{"formula": "AlInPt2", "sg": "Pmm2", "xc": "SCAN", "density of states within about 0.2 eV of the Fermi energy [states/eV per atom]": 0.302, "average electron speed at the Fermi level [10⁵ m/s]": 8.513}
{"formula": "Pd3In", "sg": "Pm-3m", "case": "+0.8% uniaxial strain along [110]", "xc": "DFT (LDA)", "density of states within about 0.2 eV of the Fermi energy [states/eV per atom]": 0.852, "average electron speed at the Fermi level [10⁵ m/s]": 3.415}